Calculated properties

compound  space group  case  theory  remark  result
cubic MnTiF6 (manganese fluorotitanate)  Fm-3m  neutral vacant Mn site, 32-atom cell  PBEsol  -  cell spin magnetic moment 13 μB; largest local magnetic moment (spin contribution) 3.704 μB
ZrS3  P21/m  In substituting for Zr, 1 in 8  r2SCAN+D3(BJ)  -  cell spin magnetic moment 0.999 μB; largest local magnetic moment (spin contribution) 0.159 μB
monoclinic BaWO4 (barium tungsten oxide)  P21/m  N dopant on an O site (site 2 of 3), 1 in 16  revTPSS  -  cell spin magnetic moment 1 μB; largest local magnetic moment (spin contribution) 0.456 μB
orthorhombic CaTl2O4 (calcium thallium oxide)  Cmcm  neutral vacant Tl site, 42-atom cell  r2SCAN  doubtful  cell spin magnetic moment 2.999 μB; largest local magnetic moment (spin contribution) 0.781 μB
monoclinic CaAl2O4 (calcium monoaluminate)  P21/m  Nb dopant on an Al site (site 2 of 2), 1 in 8  PBEsol+SOC  -  cell spin magnetic moment 1.996 μB; maximum magnitude of the site-projected orbital moment 0.090 μB
Mg2InSbN4  Pmn21  Ge substituting for Sb, 1 in 4  r2SCAN  -  cell spin magnetic moment 1 μB; largest local magnetic moment (spin contribution) 0.351 μB
Zn3MoN4  Pmn21  O substituting for N (site 2 of 3), 1 in 16  PBEsol  -  cell spin magnetic moment 0.914 μB; largest local magnetic moment (spin contribution) 0.302 μB
In3Al4P2As5  Cm  neutral Al vacancy (site 1 of 4), 42-atom cell  r2SCAN  doubtful: the moment doesn't fit the electron count, so bands are partly filled on this k-mesh  cell spin magnetic moment 0.730 μB; largest local magnetic moment (spin contribution) 0.171 μB
Ni2GeO4  Fd-3m  Cl substituting for O, 1 in 32  LDA  -  cell spin magnetic moment 31 μB; largest local magnetic moment (spin contribution) 1.524 μB
t-lanthanum orthovanadate  -  Li dopant on a vanadium site, 1 in 6  PBEsol+U  -  cell spin magnetic moment 4 μB; largest local magnetic moment (spin contribution) 0.845 μB
FeIr3Ag2Rh10  Pmm2  close pair  r2SCAN  doubtful  cell spin magnetic moment 4.434 μB
triclinic Cl3MoS  P-1  O dopant on a Cl site (site 2 of 3), 1 in 24  r2SCAN+D3(BJ)  -  cell spin magnetic moment 7 μB; largest local magnetic moment (spin contribution) 0.765 μB
trigonal ordered W0.5Mo0.5S0.25Te1.75  P3m1  neutral vacant Te site (site 6 of 7), 36-atom cell  rVV10  -  cell spin magnetic moment 2.01 μB; largest local magnetic moment (spin contribution) 0.588 μB
cubic magnesium fluorozirconate  -  Bi dopant on a Zr site, 1 in 4  mBEEF  -  cell spin magnetic moment 0.999 μB; largest local magnetic moment (spin contribution) 0.297 μB
wurtz-stannite Cu2HgS4Si  -  Mn dopant on a Hg site, 1 in 4  LDA  -  cell spin magnetic moment 4.999 μB; largest local magnetic moment (spin contribution) 4.100 μB
Cu2B2S3Se  C2  P substituting for S (site 2 of 2), 1 in 12  r2SCAN  -  cell spin magnetic moment 0.961 μB; largest local magnetic moment (spin contribution) 0.155 μB